Within transition-state theory on rev-vdW-DF2//r²SCAN+rVV10 (no better than guessing on published processes), the initial uptake of MoO2Cl2 with no inhibitor on bare Mo(110) versus bare amorphous HfO2 (precursor at 10 Pa) (remark: this method missed its lab check on sticking probabilities; first steps on ideal surfaces, not a film's selectivity; one patch of a glass that a learned potential made; the limits are for a further step that takes 1 s or no time; this approach missed its lab check on selectivity; uptake on Mo(110) may be too high; uptake on bare HfO2 may be too high) is found to have a lower limit of log10 of the uptake rate on Mo(110) over that on bare HfO2 (550 °C) of 0.0 and a upper limit of log10 of the uptake rate on Mo(110) over that on bare HfO2 (550 °C) of 3.3.